InP (F-43m), As substituting for In at the P core of a 30° Shockley partial, Burgers vector 1/6⟨112⟩, line along ⟨110⟩, glide plane (111), core structure: glide set, with its core atoms paired along the line, one defect per 16.7 Å of line by r2SCAN => nearest-neighbor distance of As in bulk, q = +1 2.47 Å, Lowdin charge of As, bulk defect in charge state +1 0.35 e, Hirshfeld moment on the As atom in the bulk crystal (q = +1) 0.09 μB